Q: What does LAK on r²SCAN geometries give for an In atom (bonded to 5 O; 3.16 Å from the defect) at an O vacancy (charge 0; the missing O was bonded to 3 In; nearest metals In at 1.7 Å, In at 2.3 Å, In at 2.5 Å, In at 3.0 Å and In at 3.2 Å) in amorphous In-Zn oxide (In:Zn = 2:1) (remark: such values missed their lab check, which had only other elements; a learned potential made the glass; the structure isn't a minimum in HSE06)?
A: The indium-115 quadrupolar coupling C_Q is 329 MHz.

Task: estimate the LAK on r²SCAN geometries result for an In atom (bonded to 6 O; to 4 O without the defect; 2.80 Å from the defect) at interstitial H (charge +1; as a hydroxyl; nearest metals In at 2.6 Å, In at 2.8 Å, In at 2.8 Å, Ga at 3.3 Å and In at 3.6 Å) in amorphous indium gallium oxide with an atomic In:Ga ratio of 2:1 (remark: such values missed their lab check, which had only other elements; a learned potential made the glass).
Answer: indium-115 quadrupolar coupling C_Q -189 MHz

Task: estimate the LAK on r²SCAN geometries result for an In atom (bonded to 6 O; 3.50 Å from the defect) at an O vacancy (charge 0; the missing O was bonded to 2 In and 2 Ga; nearest metals Ga at 1.7 Å, Ga at 1.8 Å, In at 2.0 Å, In at 2.4 Å and In at 3.5 Å) in amorphous In-Ga-Zn-O (In:Ga:Zn = 3:2:1) (remark: such values missed their lab check, which had only other elements; a learned potential made the glass; includes a lasting rearrangement of the glass).
Answer: indium-115 quadrupolar coupling C_Q 160 MHz

Task: estimate the HSE06 on r²SCAN geometries result for an In atom (bonded to 5 O; 3.44 Å from the defect) at interstitial H (charge -1; as H on metal; nearest metals Zn at 1.7 Å, In at 2.0 Å, Zn at 2.5 Å, Zn at 3.2 Å and In at 3.3 Å) in amorphous indium zinc oxide with an atomic In:Zn ratio of 5:1 (remark: such values missed their lab check, which had only other elements; a learned potential made the glass; usually not the lowest form at this charge).
Answer: indium-115 quadrupolar coupling C_Q 202 MHz

Task: estimate the DFT (r2SCAN) result for an In atom (neighbours O at 2.07, 2.14, 2.15, 2.19 and 2.34 Å; nearest metal In at 3.29 Å; 2.66 Å from the defect) at an O vacancy (charge +2; the missing O was bonded to 4 In; nearest metals In at 2.2 Å, In at 2.6 Å, In at 2.7 Å, In at 3.1 Å and In at 3.6 Å) in amorphous In-Ga-Zn-O (In:Ga:Zn = 3:1:1) (remark: such values missed their lab check, which had only other elements; a learned potential made the glass).
Answer: indium-115 quadrupolar coupling C_Q 142 MHz and quadrupolar asymmetry 0.40

Task: estimate the DFT (r2SCAN) result for an In atom (bonded to 6 O; 2.70 Å from the defect) at interstitial H (charge +1; as a hydroxyl; nearest metals Ga at 2.5 Å, In at 2.5 Å, Ga at 2.7 Å, In at 2.7 Å and Ga at 3.0 Å) in amorphous indium gallium oxide with an atomic In:Ga ratio of 3:1 (remark: such values missed their lab check, which had only other elements; a learned potential made the glass; includes a lasting rearrangement of the glass).
Answer: indium-115 quadrupolar coupling C_Q -206 MHz and quadrupolar asymmetry 0.53

Task: estimate the LAK on r²SCAN geometries result for an In atom (bonded to 6 O; 3.88 Å from the defect) at an O vacancy with one H 3.3 Å away (charge -1; as H on metal; the missing O was bonded to 3 In; the metals nearest to the vacant site are In at 1.4 Å, In at 1.9 Å, In at 2.3 Å, In at 3.1 Å and In at 3.8 Å) in am-In2O3 (remark: such values missed their lab check, which had only other elements; a learned potential made the glass; metals trap two of the electrons, and in HSE06 such forms are almost never as stable as charge +1; the sign means little, as η is near 1).
Answer: indium-115 quadrupolar coupling C_Q 152 MHz